Computed values

[HSE06+D3] hydrogen (P63/mmc) (remark: doubtful: two programs disagree under rVV10): lattice constant a = 3.142 Å, lattice constant c = 5.002 Å
[r²SCAN] TaNb2Cr2Mo (Cmmm), biaxially strained by -1.2% in the (010) plane: lattice constant a = 3.132 Å, lattice constant b = 4.619 Å, lattice constant c = 12.65 Å, density = 10.29 g/cm³, mean distance to the nearest neighbour = 2.592 Å, shortest distance from Ta to its first shell of neighbours = 2.574 Å